Calculated properties

1. Cu self-diffusion along the Σ11 (332)[1-10] symmetric tilt grain boundary in fcc Cu: RPBE (remark: the same calculation in r2SCAN missed its lab check) activation energy including any defect formation (along [1-10]) 0.98 eV, activation energy including any defect formation (along [11-3]) 1.23 eV, activation energy in the easiest direction minus the bulk's -0.71 eV